Task: estimate the r2SCAN result for tetragonal Rh2Pd2SbAs (P4mm) (+1% uniaxial strain along [110]).
Answer: calculated VBM–CBM gap 0.0 eV